With r2SCAN, we obtain for Sc$_2$Ti$_3$Zn$_2$ in R3m a computed band gap of 0.0 eV.

With r2SCAN, we obtain for AlCuMgPd in F-43m a computed band gap of 0.0 eV.

With HSE06, we obtain for KPH4 in Cmcm a computed band gap of 3.1 eV.

With HSE06, we obtain for Ca$_3$N$_4$Np in I4/mmm a computed band gap of 2.7 eV.

With HSE06, we obtain for C$_4$H$_{12}$GaNO in P2$_1$/c a computed band gap of 6.0 eV.

Calculations on Bi$_5$Ca$_8$P in I-4 with HSE06 yield a computed band gap of 0.0 eV.

Calculations on AgRhSe2 in P63/mmc with HSE06 yield a computed band gap of 0.9 eV.

Calculations on Ba2MnTeO6 in Fm-3m with GW (G₀W₀@r2SCAN) yield a computed band gap of 2.3 eV.